r2SCAN predicts that La2Ni2Cu3 (C2/m) has a density of states at the Fermi level of 0.40 per eV per atom.